Calculated properties

Crystal	Space group	Theory	Result
Mo2 V1 W4	P-1	DFT (r2SCAN)	reflectance (450 nm) 55 %; reflectance (550 nm) 56 %; reflectance (633 nm) 59 %; reflectance (650 nm) 59 %
AuSn3Te2	I4/mmm	r2SCAN+rVV10	width of hyperbolic range 0.00 eV; mean interband ε2 from 800 to 2500 nm 48
O6 Sn1 Te1 Zn1	P-31c	DFT (r2SCAN)	volume 11.2 Å³ per atom
BaMnFeF7	C2/c	r2SCAN+U shifted to the HSE06 gap	refractive index at 589 nm (at 29° from a) 1.60; refractive index at 589 nm (at 28° from c) 1.64; refractive index at 589 nm (along b) 1.65
Ni4 O12 P3	I-42d	r2SCAN+U	mean Bader charge (Ni) 1.46 e; mean Bader charge (P) 3.87 e; mean Bader charge (O) -1.45 e
H4 N1 O7 P2 Yb1	P21/c	DFT (r2SCAN)	electron mass (along b) 29 m_e
Gd2H2ICl3	P3m1	r2SCAN+rVV10	electrons per atom (filled shells, Gd 5d) 1.9; electrons per atom (filled shells, Gd 4f) 7.1; band centre from the valence band top (filled shells, Gd 4f) -4.30 eV; electrons per atom (filled shells, H 1s) 1.2; band centre from the valence band top (filled shells, H 1s) -2.64 eV; electrons per atom (filled shells, I 5p) 5.2
I3 K1 Ti1	P1	r2SCAN+U+rVV10	net magnetic moment 0.13 μB per atom
K2SbO2(PO4)	Pnma	DFT (r2SCAN)	elastic constant (C44) 0.7 GPa; elastic constant (C55) 14.3 GPa; elastic constant (C66) 29.6 GPa
C12H11N3O2	P-1	r2SCAN+rVV10	volume 9.2 Å³ per atom
SrCrIn5	P4/mmm	r2SCAN with spin–orbit coupling	orbital moments (spins along c, Cr) -0.041 μB; orbital moments (spins along a, Cr) -0.034 μB
Cu3 Fe1	R-3m	DFT (r2SCAN)	unscreened plasma energy of free electrons 7.23 eV; least unscreened plasma energy over polarisations 6.67 eV; lowest plasmon 11.02 eV; plasmonic quality −ε1/ε2 at 633 nm 0.74; sunlight absorbed by an opaque piece 28 %; daylight through a 10 nm film 31 %
Bi1 La1 Na2 O4	P2/m	r2SCAN shifted to the HSE06 gap with spin–orbit coupling	refractive index at long wavelengths 2.15; electronic permittivity 4.63; refractive index at 589 nm 2.26; birefringence at long wavelengths 0.173; birefringence at 589 nm 0.201; onset of direct absorption at 1 per μm 2.93 eV
Cl6 Cs2 K1 Zr1	Fm-3m	r2SCAN+rVV10	mean electron effective mass 2.60 electron masses
As1 H1 Ra1	R3m	r2SCAN+rVV10	mean Bader basin volume (Ra) 33.9 Å³; mean Bader basin volume (As) 41.8 Å³; mean Bader basin volume (H) 9.0 Å³
In1 P2 S6 Tl1	P-1	r2SCAN+rVV10 shifted to the HSE06 gap	refractive index at long wavelengths 2.50; electronic permittivity 6.27; refractive index at 589 nm 2.66; birefringence at long wavelengths 0.272; birefringence at 589 nm 0.330; Abbe number 12